DFT results

We ran RPBE//rev-vdW-DF2 on the reaction N2H4* → 2 NH2* on Mo(110) precovered with 10.7 O per nm² (1.12 nm² cell) (remark: not checked against measurements; the layer has a lower arrangement that the search missed) and found that its reaction energy with each species adsorbed separately is -2.21 eV.
We ran r2SCAN+rVV10 on vacancy-compensated La-doped Pca2₁ ZrO2 (La on 6.25% of cation sites, vacancies on 1.56% of O sites) with the dopants filling adjacent cation planes normal to b in turn (stress-free, Zr30La2O63 cell) and found that its mass density ρ is 6.041 g/cm3 and its effective polar-mode frequency is 286 1/cm.
We ran ωB97M-V/SMD//B3LYP-D4 on the aqueous cleavage of the Si-Si bond of Si(AsH2)(SiH3)(OH)-SiH3 (a cluster model of silicon with arsenic) by HF2⁻ (3 further explicit waters, etchant at 1 mol/L, associative path) (remark: this method missed its lab check) and found that its overall free-energy barrier ΔG‡ (25 °C, largest climb from the reactants or any earlier minimum) is 71.6 kJ/mol, its log10 of the pseudo-first-order Eyring rate constant per bond in s⁻¹ at 25 °C and 1 mol/L etchant is 0.2 and its decimal logarithm of the second-order Eyring rate coefficient per bond in dm³ mol⁻¹ s⁻¹ at 25 °C and infinite dilution is 0.2.
We ran G0W0@r2SCAN + r2SCAN relaxation energies on substitutional B on the N site in disilicon dinitride oxide in Cmc2_1 (remark: a charge may not be stable; an unsure finite-size correction; the carriers may be the host's own; the host's gap may be too narrow; not converged with the cell's size; not checked against measurements) and found that its trap level Et − Ev (4+/3+) is 0.95 eV.
We ran HSE06 on Se-site F in free-standing 1T-ZrSe2 single layer (remark: a shallow level, mostly set by the cell's size; depends on the cell's size; such values missed their lab check) and found that its trap level Et − Ev (+/0) is 1.03 eV, its trap depth Ec − Et (+/0) is 0.17 eV and its charge-state transition energy E(+1/0) on the absolute vacuum scale is -5.15 eV.
When Li on Ga's site next to interstitial H in beta-Ga2O3 in C2/m (charge -1, at a 4-fold site of Ga, Cs symmetry) is calculated with HSE06 at r2SCAN's lattice, the hydrogen–oxygen bond distance in the defect center is 0.965 Å, the H···A distance (A = nearest acceptor faced by the defect H, here O) is 2.266 Å and the average Li–O bond length over 2 bonds to the defect Li is 1.813 Å.
We ran HSE06 on r2SCAN geometries on an O atom (bonded to 1 In and 2 Ga at 1.82 to 2.07 Å) in a-In–Ga–Zn–O with cation ratio In:Ga:Zn = 1:4:1 (defect-free, quenched sample 1) (remark: such values missed their lab check; a learned potential made the glass) and found that its oxygen-17 quadrupolar coupling C_Q is 6.61 MHz.
We ran rev-vdW-DF2 on the bond scission of adsorbed CH2CH2I that gives C2H4* and I* on iridium (111) (remark: not checked against measurements) and found that its reaction energy with each species adsorbed separately is -1.45 eV.
When H at an interstitial site in cobalt monosilicide in P2_13 is calculated with PBEsol + defect scattering theory (remark: not checked against measurements; only the initial slope, as a whole at.% may add far less; may not be converged with the cell's size), the dilute-limit defect resistivity per at.% is 44.0 μΩ cm per at.%.
We ran harmonic transition-state theory on r2SCAN+rVV10//rev-vdW-DF2 on SiClF* → SiCl* + F* on the Si-terminated NiSi2(111) surface (remark: the same calculation in rev-vdW-DF2 missed its lab check on barriers) and found that its base-10 logarithm of the forward reaction rate constant in s⁻¹ at 200 °C is 6.4, its base-10 logarithm of the forward reaction rate constant in s⁻¹ at 300 °C is 7.4, its base-10 logarithm of the forward reaction rate constant in s⁻¹ at 400 °C is 8.2 and its base-10 logarithm of the per-site reverse rate constant in s⁻¹ at 300 °C and unit coverages is 5.2.
When the reaction SiH4(g) → SiH3* + H* (dissociative adsorption) at the two atoms of one dimer (bare Si and bare Si) on clean Si(001)-2×1 (4-dimer supercell) (1.18 nm² cell) is calculated with transition-state theory on rev-vdW-DF2//r2SCAN+rVV10 (remark: r2SCAN+rVV10 missed its lab check on barriers), the log10 r (r in s⁻¹ per free site), from the gas phase at 1 Torr and 400 °C is 2.8, the log10 r (r in s⁻¹ per free site), from the gas phase at 1 Torr and 600 °C is 2.9, the log10 r (r in s⁻¹ per free site), from the gas phase at 1 Torr and 800 °C is 3.0, the log10 r (r in s⁻¹ per free site), from the gas phase at 1 Torr and 1000 °C is 3.1, the log10 of the surface reaction rate constant in s⁻¹, starting from the adsorbed state, at 400 °C is 9.9 and the log10 of the surface reaction rate constant in s⁻¹, starting from the adsorbed state, at 600 °C is 10.3.
When the reaction SiH3Me → SiH2Me* + H* (opening one of the surface's Si-O bonds; SiH3Me = methylsilane) on dried amorphous SiO2 surface exposing strained Si sites (free OH density 1.4 nm⁻²) (1.45 nm² cell, gas at 10 Pa) is calculated with transition-state theory on ωB97M-V//r2SCAN+rVV10 (remark: r2SCAN+rVV10 missed its lab check on sticking probabilities; one patch of a glass that a learned potential made; the slab has a lower form), the Ea(from adsorbed state, 250 °C) in the Arrhenius rate law is 0.35 eV, the log10 of the forward rate constant from the adsorbed state (s⁻¹) at 250 °C is 7.4, the log10(k_rev/s⁻¹) at 250 °C is -3.4 and the log10 of the forward rate per site in s⁻¹ at 250 °C, ignoring the reverse reaction is 0.2.
When CsCl-type RuSi in Pm-3m is calculated with r2SCAN + SOC (remark: not checked against measurements), the squared Drude plasma energy is 31.0 eV².
We ran B2GP-PLYP-D3(BJ)//ωB97X-D3(BJ) on the gas-phase dissociation CuCl(vtms) → Cu(vtms) + Cl (vtms: vinyltrimethylsilane) (remark: not checked against measurements) and found that its BDE(0 K) is 5.20 eV.
We ran HSE06 on r2SCAN geometries on 0.781 at.% As-substituted Ge (Fd-3m, impurity density 3.4×10²⁰ cm⁻³) (periodic array of neutral dopants, at the undoped r2SCAN lattice, no spin-orbit coupling, conduction band edge taken at L) (remark: this method missed its lab check) and found that its Burstein–Moss shift ΔEBM (undoped host, rigid bands, same electron concentration) is 0.358 eV, its optical mass m_opt of the unperturbed host bands filled to the same electron concentration is 0.146 mₑ and its unscreened Drude plasma frequency of the pure host with equivalent rigid-band electron doping is 1.80 eV.
When one Ar atom in amorphous SiBCN with 8% H (modelled as Si28B24N54C8H10) (at one cell's bottleneck, in a ring of 4 Si, 3 B and 7 N atoms, centred 1.73 Å from the nearest atom of the undisturbed glass, closest contact Ar to H 2.07 Å) is calculated with PBE0-D3(BJ) on r2SCAN+rVV10 geometries (remark: not checked against measurements; the glass is a bond-switching model), the gas permeation barrier, taken as the maximum insertion energy along the easiest path through the glass with respect to the free gas is 4.19 eV and the diffusion barrier (highest point on the lowest-barrier path through the glass, relative to the lowest-energy site) is 4.30 eV.